crystal	space group	case	method	refractive index at 266 nm (for photon energies below the direct gap)	refractive-index anisotropy Δn at 266 nm (when below the direct energy gap)
monoclinic barium pyrocarbonate	Pc, #7	gap: HSE06, wavelength: 266, thickness: 500	r2SCAN with independent particles and HSE06's gap, at 266 nm	1.67	0.285